First-principles data

compound  space group  case  theory  remark  result
uncoated RuAl(110) substrate  -  ordered monolayer of the thiol C6H6S (R-SH → RS* + ½ H2, R = phenyl), grafting density 3.99 molecules/nm², 2 per simulation cell  rev-vdW-DF2  this kind of calculation missed its lab check; r2SCAN+rVV10's magnetism here may be an artefact; a ring has leant over, and binds through its carbons  monolayer height, measured from the uncoated surface's highest atom to the molecules' highest atom with H omitted 4.4 angstrom
IrAl  Pm-3m  Zn migration by the vacancy mechanism, on Ir's site, paired with a vacancy of Ir  optB86b-vdW on r2SCAN geometries  not checked against measurements; an upper bound; activation energies built on it missed their lab check  3D migration barrier 4.38 eV; peak energy of the highest impurity–vacancy exchange step, measured from the most strongly bound impurity–vacancy pair 1.01 eV
4H-silicon carbide  -  pair made of a Si vacancy and a N-on-C substitution, on a hexagonal C lattice site and a quasi-cubic Si lattice site, total spin moment 1 μB in the -2 charge state and 0 μB in the -3 charge state  HISS  such barriers missed their lab check, and real ones can be far lower  classical e⁻ capture barrier (CCD curve crossing, q$_{initial}$ = -2) 0.01 eV; E$_{b}$ (Marcus), electron capture, q = -2 0.01 eV
a-InGaZnO (In:Ga:Zn = 2:3:1)  -  Ga atom (bonded to 4 O; 3.34 Å from the defect) at interstitial H (charge +1; as a hydroxyl; nearest metals Ga at 2.3 Å, Ga at 2.5 Å, Ga at 2.5 Å, Ga at 2.9 Å and Zn at 3.0 Å)  r2SCAN  not checked against measurements; a learned potential made the glass; includes a lasting rearrangement of the glass; without the cell's charged background, about 0.2 eV higher per unit of positive charge; with the core hole its sign may differ  initial-state chemical shift of the Ga 1s binding energy from its mean in the defect-free film -0.03 eV; defect-induced initial-state shift in the Ga 1s binding energy of the same atom 0.06 eV
Al-substituted m-phase ZrO$_{2}$ (P21/c) with an Al cation fraction of 12.5% and a compensating O-vacancy fraction of 3.12%  -  epitaxial constraint: polar phase (001), biaxial strain -2%, orientation of lowest energy for this phase, 1 SQS, Zr$_{28}$Al$_{4}$O$_{62}$  r2SCAN+rVV10  not checked against measurements  short lattice constant of the pseudocubic cell 4.915 angstrom; intermediate pseudo-cubic cell parameter 5.171 angstrom; longest pseudocubic axis 5.288 angstrom
bilayer of GaSe-type Ga2SeTe (Te-Ga-Ga-Se from the bottom) on SnSe2 with its upper layer shifted 1/6 of the cell's long diagonal from AbC CbbC stacking  -  bottom-to-top lettering, capital letters mark anions, one common strained lattice for all layers, AbC AccA registry at 1/3  r2SCAN+rVV10  not checked against measurements; rough, as the gap is nearly or fully closed  energy relative to AbC AccA stacking 54.93 meV per unit cell; vertical separation between the closest atomic planes of neighboring layers 3.755 angstrom; electrostatic potential of the top vacuum region relative to the bottom one -134.2 mV
C (carbon)  Fd$\bar{3}$m  pair made of a single vacancy and Bi on a lattice site, ground-state configuration along the migration path  r2SCAN  depends on the cell's size; this method missed its lab check  trace of the relaxation volume tensor for q = -1, E$_{F}$ at the VBM 14.2 Å³; charge-state -1 relaxation volume, Fermi level pinned to the conduction band edge 13.3 Å³
(100)-oriented Si$_{0.5}$Ge$_{0.5}$ with a 2×1 surface whose dimer atoms each carry one H  -  etch step (*GeH)(*Si)2Si(OH) + H2O(g) + H2O(g) → (*Si)2Si(OH)2 + *GeH2 + H2O(g) (H2O breaking the Si-Ge dimer bond, with a second H2O as the proton's relay), initial coordination shell of Si: O at 1.66 Å, two Si at 2.35 and 2.36 Å, Ge at 2.47 Å, rupture of the 2.47 Å bond, supercell area 1.22 nm²  r2SCAN+rVV10  its k-points omit Γ, so the gap may be too wide; one random arrangement of the alloy  E$_{HOMO}$ − E$_{vac}$ of the slab before reaction -4.98 eV; pre-reaction lowest unoccupied energy level of the slab with respect to vacuum -3.36 eV; vacuum-aligned highest occupied level of the product slab, free of gaseous products -5.02 eV; position of the slab's lowest empty electronic level after the step and loss of any gaseous product (vacuum level set to zero) -3.30 eV
2×1-reconstructed Si(100) slab with both atoms of every dimer singly Cl-terminated  -  surface Si atom (bonded to 3 Si, and to Si of the adsorbate; 1.9 Å below the adsorbate-free surface's top heavy atom) beside reacted SiF2 (turned into ClF2Si (with Cl from the slab, on Si)), coverage 0.85 × 10¹⁴ cm⁻²  r2SCAN ΔSCF on r2SCAN+rVV10 geometries  its lab check passed, but had no case like this; other products may be lower  binding energy E$_{b}$ of the silicon 2p3/2 level with respect to the vacuum level of the surface without adsorbates (calibrated to one measured line) 105.03 eV; Si 2p3/2 relative binding energy (substrate line set to zero) 0.10 eV; initial-state term of ΔE$_{B}$(Si 2p3/2) relative to the substrate line -0.03 eV; screening component of the substrate-referenced silicon 2p3/2 binding-energy shift 0.13 eV
the reaction CH3CH2I* → CH2CH2I* + H* on Ir(111) precovered with 1.9 (EtCp) per nm²  -  1.61 nm² cell  harmonic transition-state theory on optB88-vdW//rev-vdW-DF2  the same calculation in rev-vdW-DF2 missed its lab check on clean surfaces' barriers; further bonds break past the saddle  lg(k$_{fwd}$/s⁻¹) at 200 °C 9.9; lg(k$_{fwd}$/s⁻¹) at 300 °C 10.4; lg(k$_{fwd}$/s⁻¹) at 400 °C 10.8; common logarithm of the rate constant of the back reaction in s⁻¹ per site, at 300 °C and unit coverages 11.2
rutile titanium dioxide  -  Mo-on-Ti substitution, charge -1, spin 3/2, about D2h symmetry  DD-PBE0 on HSE06 geometries  -  total spin population on the Mo atoms 2.05 electrons; total spin population on the O atoms 0.37 electrons; total spin population on the Ti atoms 0.58 electrons
crystalline Si(001) with a nitrided SiO$_{2}$ overlayer  -  Si atom (bonded to 2 O at 1.62 to 1.66 Å and 2 Si at 2.34 Å; bonded to the added O; 1.3 Å into the Si from the interface) at a regular Si-Si bond with added O (charge 0; 1.1 Å into the Si from the interface) in a stack  HSE06 ΔSCF  atoms' shifts narrowly missed their lab check; one small model of the interface; the frozen core made Si's shifts 12% too large in test molecules  Si 2p BE shift vs. the same atom without the defect 0.65 eV
ordered Hf$_{0.5}$Zr$_{0.5}$O$_{2}$  Pc  Zn-on-Hf substitution, polar orthorhombic phase, Hf and Zr in alternate (001) planes, charge -1, spin 1/2, about C1 symmetry, nucleus: Zr with 7 O at 2.01 to 2.28 Å, 2.28 Å from the atom with the most spin  PBEsol on HSE06 geometries  this charge is never the stable one; the isotropic part lacks core polarization  axial hyperfine parameter b of ⁹¹Zr (defined by A∥ = a + 2b) 0.23 MHz
amorphous Si2N2O with 1.7 NH2, 3.4 OH and 3.4 NH per nm²  -  etch step (*N)(*O)2Si(NH2) + HCl(g) → (*O)2SiCl(NH2) + *NH (HCl breaking the Si-N back bond), at the Si that starts bonded to O at 1.63, O at 1.64, N at 1.71 and N at 1.72 Å, whose 1.72 Å bond breaks, 1.18 nm² cell  transition-state theory on rev-vdW-DF2//r2SCAN+rVV10  r2SCAN+rVV10 missed its lab check on barriers; its edge-sharing tetrahedra may be unusually reactive; one patch of a glass that a learned potential made; one site of one small amorphous model; the surface is metastable, as it has a lower form  log10 of the forward rate per vacant site (s⁻¹) from the gas at a reactant partial pressure of 1 Torr and 250 °C -2.8; log10 of the forward rate per vacant site (s⁻¹) from the gas at a reactant partial pressure of 1 Torr and 600 °C -0.7
O vacancy with added F near the interface of SiO$_{2}$ on Si$_{0.75}$Ge$_{0.25}$(110) strained to Si  -  d$_{int}$ = 0.3 Å (in a-SiO$_{2}$, from interface #1)  HSE06  one site in one model; not checked against measurements  F binding energy at fixed charge state q = 0 (free-atom reference, positive = bound) 3.78 eV; E$_{bind}$(F) (relative to the isolated atom, ε$_{F}$ at the VBM of Si$_{0.75}$Ge$_{0.25}$, positive if exothermic) 4.46 eV; binding energy relative to an isolated F atom with the Fermi level at midgap of Si$_{0.75}$Ge$_{0.25}$ (positive = bound) 4.01 eV; E$_{b}$ vs. free F atom (E$_{F}$ = E$_{c}$ of Si$_{0.75}$Ge$_{0.25}$, > 0 if bound) 4.05 eV
bare GaSb(110)  -  reaction P2(g) → P2* (adsorption of a growth species), 1.58 nm² slab cell  r2SCAN+rVV10  not checked against measurements; includes a rearrangement of the surface  ΔE$_{ads}$ (negative when energetically favorable) -1.26 eV